Calculated properties

SiH₄* → SiH₃* + H* on F-precovered, Si-terminated tetragonal MoSi₂(112) (9.7 F/nm²), surface cell area 1.24 nm² by harmonic transition-state theory on RPBE//rev-vdW-DF2 (remark: the surface itself rearranges; the barrier may be too high, as the path starts above the reactants' lowest state; the layer rearranges into a higher form than its reference, and a lower one may exist; may include a further rebuilding of the surface; the reactant is unbound in this method, so this means little) -> log10 of the forward rate constant in s⁻¹ at 200 °C -2.1, log10 of the forward rate constant in s⁻¹ at 300 °C 0.3, log10 of the forward rate constant in s⁻¹ at 400 °C 2.0
InGaZnO₄ quenched into the amorphous state at 3 K ps⁻¹, O atom (bonded to 2 In and 1 Zn; 3.64 Å from the defect) at an O vacancy with one H 4.4 Å away (charge +1; as H on metal; the missing O was bonded to 2 Ga and 1 Zn; the metals nearest to the vacant site are Ga at 1.8 Å, Ga at 2.0 Å, Zn at 2.7 Å, Zn at 2.9 Å and Zn at 3.2 Å) by HSE06 on r2SCAN geometries (remark: such values missed their lab check; a learned potential made the glass) -> NQCC C_Q for ¹⁷O 4.93 MHz
lone Re ad-atom on Rh(100) by transition-state theory on RPBE with r2SCAN+rVV10's prefactor (remark: the same calculation in r2SCAN+rVV10 missed its lab check on barriers; the adatom is metastable, as it's lower once it enters or rearranges the surface) -> per-path rate constant for hopping in the lowest-barrier direction at 25 °C 6.4e-14 s⁻¹, per-path rate constant for hopping in the lowest-barrier direction at 100 °C 9.2e-09 s⁻¹, per-path rate constant for hopping in the lowest-barrier direction at 250 °C 0.0070 s⁻¹, per-path rate constant for hopping in the lowest-barrier direction at 400 °C 13 s⁻¹
clean Pd(100), recoil ejection of Pd from the surface, topmost Pd atom kicked along the outward surface normal, bonded by 8 Pd-Pd bonds, 1.21 nm² supercell, T = 0 K by r2SCAN molecular dynamics (remark: not checked against measurements; r2SCAN probably overstates the slab's magnetism) -> estimated outward translational energy of the desorbed Pd atom after a recoil of 5.426 eV 0.20 eV, estimated outward translational energy of the desorbed Pd atom after a recoil of 7.115 eV 1.99 eV
YF3(010) with one added YF3 unit, reaction Y* + 3 F* + 2 Hacac(g) → YF(acac)2(g) + 2 HF(g) at the added Y atom (originally bonded to 6 F), 1.66 nm² cell by RPBE//r2SCAN+rVV10 (remark: r2SCAN+rVV10 missed its lab check on which materials etch) -> overall reaction energy, normalized per atom removed 1.17 eV
interstitial O near the interface of amorphous ZrO2 on amorphous Al2O3, 0.2 Å into the amorphous Al2O3 from interface 2, bonded to 1 Al + 1 O + 2 Zr at charge 0, bonded to 1 Al + 2 Zr at charge -2 by HISS (remark: one site in one model; not converged with the cell's size; the same calculation in HSE06 missed its lab check) -> 0/-2 CTL referenced to the VBM of amorphous ZrO₂ 2.61 eV
clean Cu(111), O atom (in H3OSi; bonded to H and Si) of reacted SiH3(OH) (split into H3OSi (on Cu) and H (on Cu)), coverage = 1.14/nm2 by r2SCAN on r2SCAN+rVV10 geometries (remark: other products may be lower) -> Bader atomic charge q(O) in the electronic ground state -1.45 e, final-state partial charge on O from Bader analysis, including the charge of the core hole -0.92 e, change in adsorbate Bader electron population from the ground state to the core-hole state (overestimates electron transfer) 0.65
non-crystalline In₂O₃, In atom (bonded to 5 O at 2.06 to 2.41 Å), non-defective cell, melt-quench realization 6 by r2SCAN with semicore states (remark: such values missed their lab check, which had only other elements; a learned potential made the glass) -> ¹¹⁵In NMR quadrupolar coupling parameter C_Q 258 MHz
polar orthorhombic HfO₂ (space group Pca2₁, orthorhombic), N-Sc pair (N_{O}–Sc_{Hf}), charge +1, spin 1/2, on the O site with 3 Hf at a mean 2.10 Å, about C1 symmetry, nucleus: Hf with 7 O at 2.05 to 2.41 Å, 3.22 Å from the atom with the most spin by PBEsol on HSE06 geometries (remark: the electron may be partly the host's own; the isotropic part lacks core polarization) -> ¹⁷⁷Hf isotropic hyperfine parameter a_iso 21.7 MHz, dipolar ¹⁷⁷Hf hyperfine coupling constant T (A∥ = a_iso + 2T) 2.39 MHz
transition state of the gas-phase protolysis TaH3Cp2 + CH3CH2OH → TaH3(CH3CH2O)Cp + CpH, reaction path with spin multiplicity 1 by ωB97X-D3(BJ) -> absolute frequency of the imaginary mode 1073 cm^-1, Hirshfeld fragment charge (first reactant) -0.05 e
the aqueous cleavage of the Ga-O bond of Ga(OH)F(H2O)-OGa(OH)2(H2O) (a cluster model of Ga2O3) by acid hydrolysis with H3O⁺, 3 further explicit waters, etchant at 1 mol/L, hydrolysis by ωB97M-V/SMD//B3LYP-D4 (remark: this method missed its lab check; the metal has fewer neighbors than in many solids, so may react far more easily than its film; the metal may hold too few waters; ωB97M-V's barriers on metals are below measured ones; forms with a further bridge, which can be much lower, were left out) -> activation free energy at 25 °C (largest rise from the reactants or any earlier minimum) 54.6 kJ mol⁻¹, common logarithm of the transition-state theory (TST) rate per bond per second in 1 molar etchant at 25 °C 3.2
4H-SiC, S-vacancy pair (S_{C}–Vac_{C}), 4H structure, net charge +2, on one carbon site having 4 silicon atoms 1.89 Å away and another having 4 between 1.88 and 1.90 Å away by DFT-r2SCAN (remark: such values missed their lab check; the frozen core may make Si's shifts 10 to 20% too large) -> Si 2p E_B(defective) − E_B(pristine) in the initial-state picture for an atom 1.4 Å from the defect centre 1.26 eV, initial-state Si 2p core-level binding energy shift relative to the pristine crystal, averaged over 2 atoms at 2.4 Å from the defect center (lower value of 2 inequivalent site types at that distance) 1.04 eV, initial-state ΔE_B(Si 2p) w.r.t. perfect crystal (one atom at r = 2.4 Å from defect center, higher-valued of 2 site types at this r) 1.32 eV, Si 2p E_B(defective) − E_B(pristine) in the initial-state picture for an atom 3.2 Å from the defect centre 0.64 eV, initial-state Si 2p core-level binding-energy shift relative to the perfect crystal, averaged over 2 atoms 3.3 Å from the defect center 1.29 eV
the transition state of the gas-phase ligand exchange MoF5 + SiH3N(CH3)2 → Mo(N(CH3)2)F4 + SiH3F, doublet path by ωB97X-V -> absolute frequency of the imaginary mode 171 cm^-1, Hirshfeld fragment charge (first reactant) -0.08 e, net spin population on the first reactant fragment 0.99
the aqueous cleavage of the Si-O bond of SiF3-OGa(OH)2(H2O) (a cluster model of a silicate of Ga) by acid hydrolysis with H3O⁺, 3 further explicit waters, etchant at 1 mol/L, associative path by ωB97M-V/C-PCM//B3LYP-D4 (remark: this method missed its lab check; the change with temperature is unreliable; the metal has fewer neighbors than in many solids, so may react far more easily than its film; the metal may hold too few waters; forms with a further bridge, which can be much lower, were left out) -> common logarithm of the transition-state theory (TST) rate per bond per second in 1 molar etchant at 80 °C 7.2, common logarithm of the transition-state theory (TST) rate per bond per second in 1 molar etchant at 160 °C 6.9
the reaction Ru(CH2CHCHCH2)(PhEt)* → Ru(cyclo[C(CHCH3)CHCHCHCHCH])(CH2CHCHCH2)* + H* on Ru(10-11), PhEt: ethylbenzene by rev-vdW-DF2 -> ν_imag of the transition state (magnitude, slab frozen) 948 cm^-1, net Bader charge on the adsorbate in the activated complex -0.85 e, zero-point vibrational energy correction to the forward reaction barrier -0.19 eV
gaseous OsOF3, name: trifluorooxoosmium by binary-encounter-Bethe (BEB) theory on G0W0 levels//ωB97X-D3(BJ) (remark: not checked against measurements) -> σ_max (total electron-impact ionization) 9.57 Å², electron kinetic energy at the ionisation cross-section peak (E_peak) 106 eV
clean Co(0001), C atom (bonded to 2 H and 2 C; one of 2 alike) of intact adsorbed BuOH, coverage = 1.19/nm2 by PBEsol ΔSCF on r2SCAN+rVV10 geometries (remark: not checked against measurements; the hole is probably overscreened in this small cell) -> core-level C 1s binding-energy shift (relative to C bonded to 2 H and 2 C in gaseous BuOH, a mean over 2 such atoms, after adding the adsorbate-free surface's work function) -0.50 eV
BH₃ on Br/Mo(321) at an Br precoverage of 6.3 atoms/nm², surface cell area 1.11 nm² by r2SCAN+rVV10//rev-vdW-DF2 (remark: the same calculation in rev-vdW-DF2 missed its lab check on clean surfaces) -> E_ads (negative if bound) -2.54 eV, change in adsorbate binding energy from the clean surface (positive = weakened, negative = strengthened) 0.58 eV
W (space group Im-3m), Os on W's site at the ⟨100⟩ edge dislocation, Burgers vector ⟨100⟩, line along ⟨011⟩, glide plane (011), one defect per 8.9 Å of line by RPBE on PBEsol geometries (remark: the same calculation in r2SCAN missed its lab check) -> defect–dislocation binding energy, positive for attraction 1.48 eV
clean β-Ga₂O₃(010) surface, O atom (in O2; bonded to O, and to Ga of the surface; accepting an H bond from O; one of 2 alike) of reacted H2O2 (split into O2 (on Ga) and 2 × H (on O)), coverage = 0.73/nm2 by HSE06 ΔSCF on r2SCAN+rVV10 geometries (remark: its lab check passed, but had no case like this; the surface is metastable, as it has a lower form; other products may be lower; less sure, as electrons probably drifted into a level that the hole pulls down) -> binding energy E_b of the oxygen 1s level with respect to the vacuum level of the surface without adsorbates (calibrated to one measured line) 537.58 eV, O 1s binding energy shift relative to the substrate peak 1.29 eV
a-Al₂O₃ on a-In₃GaZn₂O₈, O atom (bonded to 3 Al at 1.73 to 2.04 Å; 5.0 Å from the defect's centre; 4.3 Å into the amorphous Al2O3 from the interface) at an O vacancy (charge 0; 0.4 Å into the amorphous Al2O3 from the interface) in a stack by r2SCAN ΔSCF on HSE06 geometries (remark: atoms' shifts narrowly missed their lab check; one small model of the interface) -> defect-induced shift in the O 1s binding energy of the same atom 0.10 eV
intermediate in the gas-phase exchange of ligands between HfCl₄ and BBr₃ to give HfBrCl₃ and BBr₂Cl, spin singlet, original and newly formed bonds coexisting by ωB97M-V//ωB97X-D3(BJ) (remark: not checked against measurements) -> enthalpy relative to the separated reactants at 298 K -24.3 kJ mol⁻¹
the aqueous equilibrium [Sc(H2PO4)(H2O)5]²⁺ ⇌ [Sc(HPO4)(H2O)5]⁺ + H⁺, ligand, in any protonation state: phosphate by ωB97M-V/SMD//B3LYP-D4 with no outer waters and a literature proton hydration energy (remark: this method missed its lab check; the method's mean absolute error on like measurements is 4.1 log units) -> acid dissociation constant (pKa) at 25 °C -0.6, standard free energy of reaction (ΔG°_r, 25 °C) -3.6 kJ mol⁻¹
an O vacancy near the interface of amorphous Al2O3 on bixbyite In2O3(001), 3.0 Å into the amorphous Al2O3 from interface 1, at a site bonded to 3 Al by DFT-HSE06 (remark: one site in one model; one charge is only metastable; not converged with the cell's size; a lower structure may be missing; this method missed its lab check) -> E_V-referenced ε(+2/+1) of bixbyite In₂O₃ 5.34 eV, transition level below conduction band of bixbyite In2O3 (+2/+1) -2.74 eV, +2/+1 CTL referenced to the VBM of amorphous Al₂O₃ 5.39 eV, thermodynamic transition level (+2/+1), energy below the conduction band minimum of amorphous Al₂O₃ 0.04 eV, E_V-referenced ε(+2/0) of bixbyite In₂O₃ 4.07 eV, transition level below conduction band of bixbyite In2O3 (+2/0) -1.47 eV
(0001) face of hexagonal-phase La₂O₃ after hydroxylation, with OH at an areal density of 10.0 nm⁻², O atom (in CHO2; bonded to C, and to La of the surface; accepting an H bond from O) of the adsorbed product of the step OH* + HCOOH → O2CH* + H2O, coverage = 0.83/nm2 by r2SCAN+rVV10 (remark: one of several forms of this termination; the surface is metastable, as it has a lower form; the product may have lower forms) -> O-C bond distance 1.24 angstrom, O–La bond length to the surface 2.76 angstrom, r(H···A) as hydrogen-bond acceptor from O–H 2.13 angstrom, height above the topmost non-hydrogen atom of the adsorbate-free surface 1.0 angstrom
diamond (C), substitutional Mo dopant, charge 0, spin 1, about Td symmetry, nucleus: Mo with 12 C at 1.86 to 2.59 Å, part of the defect and with the most spin by DD-PBE0 on HSE06 geometries (remark: not checked against measurements) -> quadrupole coupling constant e²qQ/h of ⁹⁵Mo 0.00 MHz
Al₃Ti (space group I4/mmm, tetragonal), Y-on-Ti substitution, chemical-potential range limited by precipitation of the pure elements or by vacancies forming spontaneously, without other compounds as competing phases by RPBE on r2SCAN geometries (remark: not checked against measurements) -> Y impurity formation energy in the Ti-rich limit, referenced to bulk Y 1.01 eV, Y impurity formation energy in the Al-rich limit, referenced to bulk Y -0.55 eV
amorphous InGaZnO_x (In/Ga/Zn molar ratio 1/3/2), O atom (of a hydroxyl; neighbours In at 2.09 Å (which has 5 O), In at 2.16 Å (6 O); H at 0.986 Å; 0.99 Å from the defect) at interstitial H (charge +1; as a hydroxyl; nearest metals Ga at 2.4 Å, In at 2.5 Å, In at 2.5 Å, Zn at 2.7 Å and Ga at 2.9 Å) by DFT-r2SCAN (remark: not checked against measurements; a learned potential made the glass; without the cell's charged background, about 0.2 eV higher per unit of positive charge; with the core hole its sign may differ) -> O 1s binding energy shift in the initial-state approximation, relative to the O mean in the pristine film 0.74 eV, O 1s BE shift (initial state only, same atom, defective minus pristine) 1.08 eV
Si₃H₈ adsorbed on the mixed nickel/silicon-terminated (111) face of NiSi already covered with 6.9 chlorine atoms per square nanometer, surface cell area 1.16 nm² by RPBE//rev-vdW-DF2 (remark: the same calculation in rev-vdW-DF2 missed its lab check on clean surfaces; an adsorbed state may be short-lived) -> E_ads (negative if bound) 0.64 eV
single Pt-for-Ti substitution 3.8 Å under the mixed Si–Ti termination of Ti₅Si₃(0001) by rev-vdW-DF2 (remark: this method missed its lab check on pure metals) -> substitutional formation energy E_form (Pt supplied by solid platinum, Ti removed to solid titanium) 0.09 eV
In₂S₃ bilayer of the α-In₂Se₃ type, fourfold side down over fourfold side up, going from AcBbA BcCaB to AcBbA CaAbC stacking by sliding, biaxial strain of -2%, stacking sequence read from the bottom up, capital letters denote anions by optB86b-vdW (remark: not checked against measurements; a layer's own planes slip at some shifts, so it may keep its form only by symmetry; this method probably binds layers somewhat too strongly; a change to the β form may be easier than sliding) -> energy barrier to lateral sliding of the layers 17.47 meV per unit cell, area-normalised energy barrier to interlayer sliding 1.394 meV/Å^2
ordered Hf₀.₅Zr₀.₅O₂ (space group Pc, monoclinic), Mg-H pair (Mg_{Hf}–Hᵢ), polar orthorhombic phase, Hf and Zr in alternate (001) planes, charge 0, spin 1/2, about C1 symmetry, nucleus: Hf with 7 O at 2.02 to 2.27 Å, 2.27 Å from the atom with the most spin by r2SCAN on HSE06 geometries (remark: this charge is never the stable one) -> spin-up minus spin-down electron count in the atom's Voronoi cell -0.012 electrons